Relaxed structures from a DFT study of interstitial Be at the As core of the 30° Shockley partial in GaAs (F-43m)

They can include metastable forms and reference structures, such as a clean host or a free molecule. Learned potentials proposed many of the starting structures, and made any amorphous part.

The defect in the dipole's cell (As288BeGa288), relaxed in r2SCAN:
577
Lattice="21.4436 -19.6645 0.9696 20.3312 19.6645 -0.8532 0 0 16.0337" pbc="T T T"
As 12.495 9.407 -0.361
Ga 28.726 10.235 -0.283
As 17.196 6.132 -0.183
As 24.154 6.125 -0.151
Ga 19.517 6.942 -0.15
Ga 26.46 6.941 -0.204
As 19.492 9.396 -0.163
As 26.43 9.394 -0.207
Ga 14.831 10.216 -0.233
Ga 21.809 10.21 -0.156
As 14.856 12.676 -0.205
As 21.916 2.853 -0.073
Ga 17.259 3.679 -0.117
Ga 24.221 3.672 -0.098
As 21.814 12.667 -0.12
Ga 17.188 13.488 -0.131
Ga 24.125 13.485 -0.147
As 24.16 15.943 -0.072
Ga 22.031 0.401 0.043
As 17.252 15.943 -0.045
Ga 19.582 16.777 -0.018
As 12.855 -0.433 0.12
Ga 15.147 0.41 0.075
Ga 26.862 -2.858 0.236
Ga 12.959 -2.897 0.282
As 31.643 -3.586 0.395
Ga 10.707 -6.229 0.491
Ga 31.624 -6.067 0.495
As 10.691 -3.789 0.486
As 8.387 -6.99 0.603
Ga 6.133 -2.891 0.726
Be 9.732 -0.689 0.752
Ga 33.999 -2.808 0.862
As 6.249 -0.417 0.864
Ga 3.974 0.428 0.958
As 41.216 -0.424 1.101
Ga 38.929 0.412 1.162
As 4.225 2.881 1.203
As 34.16 -0.366 1.281
Ga 6.574 3.698 1.26
As 6.636 6.153 1.363
Ga 34.489 3.745 1.507
As 34.528 6.187 1.536
Ga 8.983 6.931 1.551
Ga 11.329 10.256 1.617
As 11.412 2.818 1.688
As 32.189 2.995 1.675
As 13.687 6.13 1.724
Ga 29.909 6.997 1.673
As 29.892 9.438 1.695
Ga 13.743 3.673 1.801
As 27.623 6.135 1.791
Ga 16.018 6.945 1.806
As 16.002 9.402 1.785
As 22.963 9.39 1.844
Ga 18.328 10.214 1.839
Ga 25.272 10.202 1.808
As 25.263 12.654 1.843
As 18.436 2.857 1.908
As 25.384 2.856 1.91
Ga 20.748 3.672 1.919
Ga 27.681 3.679 1.85
As 20.682 6.124 1.862
Ga 22.995 6.937 1.853
As 18.342 12.67 1.875
Ga 20.662 13.489 1.894
As 23.222 -0.42 2.046
As 30.042 -0.409 1.954
Ga 25.522 0.403 2.008
As 20.714 15.945 1.977
Ga 23.03 16.781 1.959
As 16.282 -0.418 2.101
Ga 18.579 0.408 2.057
As 18.729 -16.789 2.21
Ga 21.04 -15.957 2.177
As 21.045 -3.685 2.188
Ga 16.406 -2.87 2.211
Ga 23.357 -2.87 2.19
Ga 11.767 0.432 2.171
As 21.106 -13.502 2.252
Ga 16.498 -12.67 2.312
Ga 23.425 -12.682 2.261
As 16.504 -10.22 2.334
As 23.45 -10.226 2.289
Ga 18.812 -9.406 2.29
Ga 25.774 -9.412 2.331
As 18.791 -6.953 2.272
As 25.768 -6.956 2.305
Ga 14.157 -6.156 2.346
Ga 21.103 -6.138 2.256
As 14.109 -3.701 2.291
As 28.053 -3.679 2.284
Ga 30.373 -2.821 2.32
Ga 28.094 -6.135 2.377
Ga 32.168 0.655 2.376
As 30.45 -10.258 2.481
Ga 11.876 -9.437 2.458
As 11.861 -6.992 2.486
As 32.794 -6.933 2.535
Ga 7.234 -6.203 2.631
Ga 9.546 -3.03 2.554
As 7.237 -3.757 2.7
Ga 35.136 -6.149 2.757
As 35.19 -3.692 2.844
Ga 37.546 -2.89 2.938
As 9.599 -0.585 2.854
Ga 7.387 0.459 2.89
As 2.847 -0.418 2.961
Ga 0.557 0.42 3.024
As 37.786 -0.437 3.147
Ga 35.504 0.364 3.245
As 7.76 2.869 3.275
As 35.616 2.853 3.46
Ga 10.15 3.592 3.615
As 10.157 6.076 3.594
Ga 33.379 6.989 3.558
As 12.493 9.406 3.649
Ga 31.084 3.847 3.69
As 31.051 6.262 3.68
Ga 12.489 6.932 3.7
Ga 28.736 10.216 3.724
As 14.939 2.847 3.845
As 28.842 2.861 3.842
As 17.194 6.128 3.826
Ga 26.466 6.945 3.802
As 19.491 9.394 3.845
As 26.432 9.395 3.801
Ga 14.827 10.22 3.777
As 14.847 12.683 3.806
As 21.92 2.853 3.932
Ga 17.259 3.675 3.893
Ga 24.222 3.67 3.908
As 24.16 6.123 3.855
Ga 19.515 6.94 3.859
Ga 21.808 10.209 3.853
As 21.813 12.666 3.888
Ga 17.179 13.489 3.882
Ga 24.125 13.485 3.864
As 24.164 15.943 3.939
Ga 22.063 0.402 4.038
Ga 28.914 0.38 3.979
As 17.234 15.945 3.975
Ga 19.562 16.777 3.995
As 19.769 -0.417 4.057
As 26.63 -0.422 4.055
Ga 15.135 0.405 4.108
As 22.183 -16.783 4.173
Ga 17.576 -15.965 4.232
Ga 24.51 -15.952 4.184
As 17.579 -3.691 4.211
As 24.533 -3.692 4.218
Ga 19.881 -2.868 4.181
As 12.844 -0.441 4.216
As 17.64 -13.506 4.298
As 24.583 -13.496 4.267
Ga 19.949 -12.684 4.264
Ga 26.914 -12.682 4.331
As 19.967 -10.227 4.291
Ga 15.349 -9.413 4.349
Ga 22.282 -9.41 4.289
As 15.33 -6.964 4.335
As 22.268 -6.956 4.269
Ga 17.633 -6.143 4.277
Ga 24.587 -6.144 4.294
Ga 12.962 -2.901 4.305
Ga 26.85 -2.866 4.252
As 13.049 -10.24 4.433
As 26.95 -10.221 4.35
As 29.298 -6.933 4.408
As 31.659 -3.584 4.399
Ga 29.284 -9.406 4.458
Ga 10.704 -6.211 4.52
Ga 31.629 -6.066 4.5
As 8.393 -7.003 4.613
As 10.69 -3.765 4.555
Ga 6.142 -2.896 4.743
Ga 34.038 -2.845 4.854
As 6.294 -0.428 4.893
Ga 32.253 0.65 4.86
Ga 4.008 0.427 4.979
As 41.156 -0.422 5.123
Ga 38.866 0.414 5.199
As 4.228 2.882 5.213
As 34.375 -0.432 5.275
Ga 6.575 3.698 5.277
As 6.637 6.153 5.374
Ga 34.51 3.75 5.483
As 34.536 6.189 5.541
As 32.227 2.974 5.638
Ga 8.981 6.935 5.559
Ga 11.327 10.258 5.625
As 11.383 2.779 5.702
As 13.677 6.11 5.732
Ga 29.904 7 5.713
As 29.893 9.435 5.718
Ga 13.724 3.645 5.809
Ga 27.672 3.681 5.829
As 27.618 6.136 5.8
Ga 16.01 6.935 5.813
As 15.997 9.393 5.79
Ga 18.324 10.206 5.846
Ga 25.271 10.196 5.816
As 30.242 -0.351 5.949
As 18.447 2.858 5.915
As 25.377 2.854 5.919
Ga 20.756 3.673 5.927
As 20.686 6.125 5.868
Ga 22.997 6.935 5.859
As 22.962 9.387 5.852
As 25.259 12.646 5.853
As 18.34 12.662 5.88
Ga 20.659 13.485 5.9
Ga 25.487 0.401 6.045
As 20.706 15.94 5.979
Ga 23.018 16.779 5.961
As 16.349 -0.426 6.081
As 23.198 -0.423 6.071
Ga 18.627 0.41 6.051
As 18.713 -16.787 6.222
Ga 21.028 -15.955 6.189
As 21.044 -3.687 6.201
Ga 16.43 -2.879 6.214
Ga 23.354 -2.873 6.202
Ga 11.634 0.373 6.238
As 21.1 -13.499 6.262
Ga 16.504 -12.668 6.317
Ga 23.42 -12.676 6.271
As 16.506 -10.219 6.345
As 23.449 -10.22 6.298
Ga 18.813 -9.406 6.301
Ga 25.775 -9.404 6.343
As 18.792 -6.954 6.285
As 25.775 -6.946 6.314
Ga 14.175 -6.173 6.35
Ga 21.102 -6.139 6.267
As 14.141 -3.72 6.288
As 28.075 -3.659 6.288
Ga 30.401 -2.784 6.319
Ga 28.104 -6.12 6.383
As 30.449 -10.255 6.49
Ga 11.888 -9.475 6.455
As 11.891 -7.044 6.465
As 32.789 -6.932 6.546
Ga 7.231 -6.216 6.637
Ga 9.532 -3.026 6.621
As 7.227 -3.775 6.718
Ga 35.129 -6.147 6.777
As 35.173 -3.689 6.879
As 2.822 -0.418 6.945
Ga 37.523 -2.877 6.958
Ga 0.546 0.424 7.009
Ga 7.339 0.435 6.961
As 9.515 -0.624 7.229
As 37.7 -0.417 7.198
Ga 35.406 0.444 7.333
As 7.753 2.855 7.289
As 35.596 2.902 7.483
Ga 10.147 3.602 7.62
As 10.154 6.082 7.6
Ga 33.378 6.974 7.571
Ga 31.085 3.724 7.677
As 31.071 6.175 7.68
Ga 12.488 6.933 7.705
As 12.494 9.407 7.655
Ga 28.726 10.221 7.733
As 14.953 2.851 7.846
As 28.813 2.882 7.841
As 17.198 6.133 7.832
Ga 26.46 6.935 7.813
As 26.429 9.387 7.809
Ga 14.829 10.215 7.783
As 14.853 12.675 7.812
Ga 28.999 0.438 7.914
As 21.92 2.852 7.944
Ga 17.267 3.682 7.896
Ga 24.223 3.671 7.919
As 24.154 6.123 7.865
Ga 19.519 6.942 7.865
As 19.49 9.395 7.854
Ga 21.807 10.207 7.86
As 21.806 12.662 7.896
Ga 17.184 13.486 7.886
Ga 24.116 13.478 7.869
As 24.136 15.932 7.944
As 26.699 -0.41 8.034
As 17.243 15.941 7.972
Ga 19.569 16.776 8.001
As 12.977 -0.463 8.128
As 19.754 -0.417 8.084
Ga 15.223 0.413 8.065
Ga 22.047 0.401 8.064
As 22.18 -16.78 8.179
Ga 17.575 -15.958 8.248
Ga 24.507 -15.947 8.19
As 17.579 -3.693 8.229
As 24.541 -3.683 8.226
Ga 19.88 -2.869 8.195
As 17.636 -13.5 8.311
As 24.581 -13.493 8.273
Ga 19.947 -12.68 8.276
Ga 26.914 -12.685 8.341
As 19.968 -10.224 8.302
Ga 22.283 -9.407 8.3
As 22.272 -6.952 8.279
Ga 17.631 -6.146 8.291
Ga 24.592 -6.137 8.302
Ga 12.995 -2.924 8.297
Ga 26.861 -2.858 8.253
As 26.948 -10.223 8.36
Ga 15.345 -9.422 8.362
As 15.328 -6.971 8.352
As 29.294 -6.933 8.417
As 31.643 -3.584 8.412
As 13.042 -10.248 8.453
Ga 29.282 -9.406 8.466
Ga 10.735 -6.317 8.49
Ga 31.623 -6.065 8.511
As 10.765 -3.907 8.489
As 8.395 -7.01 8.616
Ga 6.101 -2.902 8.741
Ga 33.999 -2.806 8.879
As 6.132 -0.427 8.887
Ga 3.893 0.447 8.99
As 41.19 -0.424 9.122
Ga 38.91 0.414 9.181
As 4.215 2.889 9.223
As 34.163 -0.365 9.298
Ga 6.579 3.686 9.287
As 6.635 6.145 9.386
Ga 34.489 3.744 9.529
As 34.528 6.186 9.563
Ga 8.98 6.934 9.567
Ga 11.328 10.256 9.632
As 11.431 2.812 9.684
As 32.189 2.994 9.694
As 13.692 6.132 9.735
Ga 29.909 6.992 9.69
As 29.894 9.431 9.713
As 9.583 -0.626 9.77
Ga 13.749 3.676 9.808
As 27.623 6.133 9.809
Ga 16.021 6.947 9.821
As 16.002 9.403 9.801
Ga 25.273 10.202 9.822
As 18.441 2.858 9.924
As 25.384 2.855 9.928
Ga 20.752 3.673 9.935
Ga 27.681 3.677 9.868
As 20.684 6.125 9.878
Ga 22.996 6.937 9.87
As 22.964 9.39 9.86
Ga 18.327 10.213 9.855
As 18.339 12.669 9.892
As 25.265 12.653 9.854
Ga 20.658 13.487 9.911
As 30.043 -0.408 9.972
Ga 11.771 0.396 10.049
Ga 25.523 0.402 10.03
As 20.702 15.942 9.994
Ga 23.015 16.775 9.973
As 16.311 -0.419 10.111
As 23.223 -0.419 10.072
Ga 18.599 0.41 10.077
As 18.721 -16.788 10.229
Ga 21.031 -15.953 10.196
As 21.048 -3.685 10.212
Ga 16.423 -2.873 10.227
Ga 23.359 -2.87 10.211
As 21.101 -13.499 10.27
Ga 16.498 -12.671 10.333
Ga 23.42 -12.678 10.281
As 23.447 -10.223 10.307
Ga 18.812 -9.406 10.311
As 18.793 -6.954 10.296
As 25.767 -6.953 10.324
Ga 21.104 -6.138 10.277
As 14.134 -3.715 10.309
As 28.052 -3.678 10.301
Ga 30.373 -2.821 10.338
As 16.504 -10.221 10.358
Ga 25.772 -9.409 10.351
Ga 14.168 -6.168 10.363
Ga 28.093 -6.133 10.395
Ga 9.56 -3.018 10.41
Ga 32.17 0.654 10.395
As 30.448 -10.255 10.497
Ga 11.885 -9.462 10.48
As 11.88 -7.026 10.501
As 32.793 -6.933 10.551
Ga 7.237 -6.2 10.635
As 7.252 -3.755 10.69
Ga 35.135 -6.149 10.775
Ga 7.486 0.409 10.77
As 35.188 -3.692 10.862
Ga 37.544 -2.89 10.958
As 2.796 -0.423 10.981
Ga 0.521 0.424 11.047
As 37.783 -0.438 11.172
Ga 35.503 0.363 11.268
As 7.8 2.825 11.276
As 35.615 2.852 11.482
Ga 10.174 3.599 11.607
As 10.164 6.081 11.602
Ga 33.378 6.995 11.586
Ga 31.084 3.848 11.709
As 31.051 6.263 11.7
Ga 12.496 6.937 11.711
As 12.496 9.41 11.664
Ga 28.737 10.221 11.737
As 17.196 6.13 11.841
Ga 26.466 6.947 11.818
As 26.433 9.398 11.816
Ga 14.829 10.223 11.793
As 14.848 12.685 11.823
As 14.94 2.858 11.854
As 28.842 2.862 11.86
Ga 17.262 3.677 11.906
Ga 24.221 3.67 11.926
As 24.16 6.124 11.872
Ga 19.517 6.941 11.874
As 19.493 9.396 11.861
Ga 21.81 10.211 11.868
As 21.816 12.667 11.902
Ga 17.181 13.49 11.9
Ga 24.128 13.486 11.873
As 24.171 15.943 11.943
Ga 28.915 0.381 11.998
As 21.918 2.854 11.951
As 17.235 15.945 11.994
Ga 19.564 16.777 12.016
As 12.814 -0.443 12.123
As 19.758 -0.415 12.09
As 26.631 -0.422 12.076
Ga 15.109 0.413 12.074
Ga 22.056 0.403 12.064
As 22.176 -16.781 12.19
Ga 24.506 -15.947 12.202
As 17.576 -3.687 12.239
As 24.533 -3.69 12.238
Ga 19.879 -2.867 12.204
Ga 17.574 -15.964 12.252
As 17.639 -13.506 12.319
As 24.58 -13.493 12.285
Ga 19.948 -12.683 12.285
Ga 26.914 -12.683 12.348
As 19.966 -10.227 12.312
Ga 22.282 -9.409 12.309
As 22.268 -6.955 12.29
Ga 17.631 -6.14 12.3
Ga 24.587 -6.142 12.313
Ga 12.957 -2.897 12.295
Ga 26.851 -2.866 12.271
As 26.949 -10.221 12.367
Ga 15.348 -9.41 12.372
As 15.326 -6.961 12.363
As 29.298 -6.934 12.425
As 31.658 -3.584 12.417
As 13.046 -10.232 12.469
Ga 29.285 -9.407 12.476
Ga 10.691 -6.184 12.484
Ga 31.629 -6.067 12.517
As 10.671 -3.726 12.461
As 8.39 -6.997 12.62
Ga 6.15 -2.894 12.733
As 6.331 -0.426 12.808
Ga 34.038 -2.846 12.873
Ga 4.033 0.425 12.938
Ga 32.253 0.65 12.879
As 41.154 -0.423 13.155
Ga 38.865 0.413 13.226
As 4.24 2.877 13.218
As 34.374 -0.434 13.296
Ga 6.594 3.677 13.272
As 6.645 6.139 13.38
Ga 34.509 3.751 13.504
As 34.536 6.191 13.564
Ga 8.987 6.928 13.571
Ga 11.329 10.256 13.641
As 11.412 2.826 13.7
As 32.227 2.975 13.657
As 13.688 6.13 13.747
Ga 29.904 7.009 13.73
As 29.889 9.448 13.736
Ga 13.743 3.674 13.822
Ga 27.672 3.685 13.846
As 27.619 6.141 13.817
Ga 16.019 6.946 13.829
As 16.003 9.402 13.807
Ga 25.272 10.199 13.832
As 18.437 2.858 13.933
As 25.377 2.857 13.936
Ga 20.75 3.671 13.944
As 20.683 6.124 13.886
Ga 22.996 6.936 13.876
As 22.963 9.388 13.868
Ga 18.33 10.212 13.863
As 18.347 12.668 13.897
As 25.26 12.65 13.866
Ga 20.667 13.489 13.916
As 30.243 -0.352 13.967
As 20.723 15.945 13.995
Ga 23.041 16.782 13.972
As 16.275 -0.415 14.097
As 23.196 -0.422 14.091
Ga 11.694 0.421 14.11
Ga 18.577 0.409 14.07
Ga 25.485 0.403 14.064
As 18.714 -16.788 14.241
Ga 21.029 -15.956 14.207
As 21.041 -3.686 14.222
Ga 16.405 -2.867 14.229
Ga 23.352 -2.872 14.221
As 21.101 -13.5 14.28
Ga 16.504 -12.666 14.338
Ga 23.42 -12.676 14.29
As 23.451 -10.221 14.316
Ga 18.812 -9.404 14.32
As 18.79 -6.952 14.305
As 25.777 -6.946 14.331
Ga 21.101 -6.138 14.287
As 14.109 -3.698 14.305
As 28.077 -3.66 14.306
Ga 30.402 -2.784 14.337
As 16.505 -10.217 14.366
Ga 25.776 -9.404 14.359
Ga 14.155 -6.153 14.367
Ga 28.105 -6.121 14.401
As 30.451 -10.26 14.505
Ga 11.872 -9.424 14.475
As 11.854 -6.976 14.48
Ga 9.525 -3.021 14.519
As 32.79 -6.933 14.563
Ga 7.23 -6.207 14.647
As 7.227 -3.765 14.717
As 9.552 -0.589 14.686
Ga 35.13 -6.147 14.795
As 35.175 -3.689 14.897
As 2.879 -0.416 14.944
Ga 7.365 0.447 14.883
Ga 37.525 -2.879 14.977
Ga 0.587 0.419 15.022
As 37.702 -0.419 15.222
As 7.762 2.855 15.3
Ga 35.408 0.443 15.354
As 35.599 2.9 15.5
Ga 10.152 3.595 15.627
As 10.158 6.077 15.618
Ga 33.372 6.991 15.585
Ga 31.085 3.728 15.693
As 31.07 6.181 15.696
Ga 12.492 6.934 15.723
Ga 29 0.44 15.93
As 14.94 2.854 15.868
As 28.814 2.885 15.857
As 26.701 -0.41 16.05
As 19.731 -0.416 16.094
As 22.192 -16.784 16.191
Ga 24.52 -15.955 16.201
As 17.561 -3.685 16.242
As 24.543 -3.684 16.242
Ga 19.867 -2.867 16.21
Ga 17.577 -15.959 16.266
As 17.639 -13.502 16.328
As 24.587 -13.499 16.287
Ga 19.949 -12.682 16.293
Ga 26.92 -12.689 16.347
As 19.97 -10.226 16.318
Ga 22.285 -9.407 16.316
As 22.273 -6.953 16.295
Ga 17.621 -6.139 16.306
Ga 24.593 -6.138 16.318
As 26.951 -10.227 16.372
Ga 15.339 -9.411 16.377
As 15.314 -6.958 16.366
As 29.295 -6.936 16.434
As 13.032 -10.224 16.464
Ga 29.285 -9.41 16.482
